Relaxed structures from a DFT study of Na on Cd's site next to a vacancy of Te in CdTe (F-43m)

They can include metastable forms, forms that only their symmetry keeps from distorting, and reference structures, such as a clean host or a free molecule. Many lattices were held, and may come from another functional. Learned potentials proposed many of the starting structures, and made any amorphous part.

A supercell with the defect (107 Cd, 1 Na and 107 Te atoms, charge -1), relaxed in r2SCAN:
215
Lattice="0 0 19.6721 0 19.6724 0 -19.6724 0 0" pbc="T T T"
Cd -6.573 0.005 0.003
Cd -16.388 3.282 0.006
Cd -3.279 3.268 -0.001
Cd -6.582 6.527 0.008
Cd -13.145 6.581 0.006
Cd -16.494 9.83 0.006
Cd -9.843 9.839 0.003
Cd -13.146 13.097 0.03
Cd -16.455 16.338 0.04
Cd -9.836 16.389 0.003
Cd -13.131 19.652 0.01
Cd -0.012 19.658 0.022
Cd -19.587 6.53 0.074
Cd -6.556 13.162 0.058
Cd -0.624 12.973 0.621
Te -18.029 1.638 1.641
Te -11.482 1.625 1.645
Te -4.918 1.631 1.64
Te -8.217 4.904 1.649
Te -1.641 4.896 1.638
Te -11.485 8.209 1.644
Te -14.803 11.479 1.645
Te -8.19 11.47 1.64
Te -18.103 14.693 1.64
Te -11.477 14.75 1.638
Te -14.775 18.011 1.639
Te -8.174 18.007 1.645
Te -1.635 18.004 1.644
Te -14.764 4.93 1.65
Te -4.932 8.142 1.693
Te -18.101 8.249 1.68
Te -4.829 14.706 1.658
Cd -2.656 12.97 2.654
Na -0.376 10.281 2.897
Cd -16.444 6.611 3.241
Cd -16.381 0.008 3.284
Cd -19.661 3.282 3.29
Cd -13.11 3.298 3.278
Cd -6.557 3.267 3.279
Cd -9.822 6.595 3.283
Cd -13.152 9.856 3.27
Cd -6.48 9.935 3.322
Cd -16.434 13.131 3.334
Cd -9.834 13.114 3.277
Cd -19.634 16.376 3.318
Cd -13.11 16.399 3.28
Cd -6.499 16.351 3.262
Cd -9.822 19.656 3.273
Cd -3.256 19.658 3.268
Cd -3.203 6.531 3.363
Te -4.641 11.585 4.671
Te -1.595 8.252 4.846
Te -1.639 14.692 4.848
Te -8.196 1.631 4.921
Te -1.638 1.638 4.922
Te -14.74 1.651 4.926
Te -18.031 4.933 4.92
Te -11.463 4.941 4.918
Te -4.931 4.905 4.923
Te -14.772 8.206 4.916
Te -8.152 8.237 4.897
Te -18.072 11.468 4.878
Te -11.477 11.474 4.913
Te -8.157 14.728 4.904
Te -14.739 14.772 4.926
Te -11.456 18.024 4.924
Te -4.901 18.023 4.912
Te -18.015 18.056 4.936
Cd -6.381 13.058 6.395
Cd -13.124 6.584 6.546
Cd -0.038 6.613 6.505
Cd -3.271 9.829 6.455
Cd -16.441 9.889 6.511
Cd -9.812 9.854 6.549
Cd -19.617 13.13 6.516
Cd -3.238 16.337 6.496
Cd -9.806 16.366 6.545
Cd -6.542 19.659 6.548
Cd -19.668 0.008 6.57
Cd -16.397 3.297 6.555
Cd -9.833 3.287 6.551
Cd -3.273 3.283 6.563
Cd -6.545 6.579 6.556
Cd -13.119 13.114 6.556
Cd -16.384 16.399 6.567
Cd -13.103 19.67 6.557
Te -8.118 11.512 8.117
Te -1.633 11.478 8.147
Te -11.468 1.646 8.199
Te -4.915 1.634 8.198
Te -18.026 1.651 8.211
Te -14.75 4.934 8.201
Te -8.192 4.93 8.189
Te -1.628 4.932 8.185
Te -18.035 8.206 8.178
Te -11.465 8.217 8.189
Te -4.905 8.234 8.17
Te -14.759 11.474 8.192
Te -11.461 14.748 8.195
Te -4.895 14.733 8.164
Te -18.026 14.772 8.211
Te -14.74 18.039 8.212
Te -8.187 18.024 8.192
Te -1.64 18.01 8.176
Cd -13.117 3.287 9.834
Cd -6.555 3.285 9.827
Cd -0.001 3.299 9.84
Cd -16.405 6.584 9.827
Cd -9.837 6.569 9.827
Cd -3.273 6.581 9.806
Cd -13.119 9.85 9.833
Cd -6.555 9.855 9.809
Cd -0.008 9.856 9.799
Cd -16.395 13.114 9.831
Cd -9.796 13.095 9.797
Cd -3.248 13.096 9.805
Cd -13.109 16.379 9.842
Cd -6.538 16.365 9.807
Cd 0.001 16.399 9.841
Cd -16.394 19.67 9.848
Cd -9.83 19.666 9.829
Cd -3.269 19.653 9.82
Te -14.752 1.646 11.483
Te -8.195 1.642 11.47
Te -1.634 1.626 11.468
Te -18.034 4.941 11.488
Te -11.476 4.93 11.475
Te -4.914 4.936 11.458
Te -14.762 8.217 11.486
Te -8.193 8.215 11.463
Te -1.635 8.209 11.466
Te -18.038 11.474 11.473
Te -11.48 11.5 11.471
Te -4.908 11.479 11.466
Te -14.756 14.748 11.489
Te -8.189 14.747 11.466
Te -1.641 14.75 11.474
Te -18.027 18.024 11.495
Te -11.473 18.032 11.478
Te -4.917 18.019 11.465
Cd -16.4 3.287 13.118
Cd -9.841 3.28 13.11
Cd -3.283 3.277 13.086
Cd -19.668 6.595 13.128
Cd -13.123 6.569 13.114
Cd -6.559 6.566 13.103
Cd -9.855 9.84 13.096
Cd -3.276 9.838 13.108
Cd -16.402 9.854 13.139
Cd -6.543 13.114 13.107
Cd -0.001 13.114 13.117
Cd -16.407 16.365 13.145
Cd -9.841 16.376 13.109
Cd -3.276 16.389 13.115
Cd -13.122 19.666 13.121
Cd -6.557 19.663 13.102
Cd -0.007 19.657 13.128
Cd -13.154 13.095 13.154
Te -4.922 1.643 14.739
Te -8.202 4.928 14.748
Te -1.63 4.904 14.734
Te -8.215 11.488 14.736
Te -8.205 18.029 14.746
Te -18.03 1.631 14.754
Te -11.48 1.642 14.755
Te -14.762 4.93 14.759
Te -18.054 8.237 14.799
Te -11.488 8.215 14.758
Te -4.916 8.196 14.757
Te -14.835 11.512 14.833
Te -1.639 11.47 14.761
Te -18.047 14.729 14.794
Te -11.485 14.747 14.762
Te -4.917 14.752 14.761
Te -14.759 18.024 14.764
Te -1.634 18.007 14.776
Cd -3.276 0.005 16.378
Cd -13.124 3.285 16.396
Cd -6.567 3.277 16.384
Cd 0 3.267 16.394
Cd -3.27 6.528 16.369
Cd -16.395 6.579 16.406
Cd -9.848 6.566 16.392
Cd -6.591 9.841 16.361
Cd -13.141 9.855 16.395
Cd -9.844 13.114 16.408
Cd -3.22 13.162 16.395
Cd -13.144 16.365 16.412
Cd -6.559 16.4 16.392
Cd -16.404 19.659 16.408
Cd -9.849 19.663 16.393
Cd -19.629 9.936 16.471
Cd -0.017 16.352 16.45
Cd -16.556 13.058 16.57
Te -14.753 1.633 18.035
Te -8.212 1.643 18.029
Te -1.639 1.631 18.033
Te -18.027 4.904 18.019
Te -11.493 4.935 18.037
Te -4.922 4.913 18.029
Te -1.586 8.142 18.019
Te -14.779 8.233 18.045
Te -8.194 8.196 18.035
Te -11.485 11.479 18.043
Te -4.955 11.525 17.996
Te -8.19 14.752 18.034
Te -11.486 18.018 18.034
Te -4.934 18.06 18.017
Te -14.787 14.733 18.056
Te -1.621 14.707 18.122
Te -18.039 18.023 18.05
Te -18.28 11.585 18.31
Cd -3.642 9.474 19.309
Cd -3.312 16.399 19.64
Cd -9.865 3.277 19.668
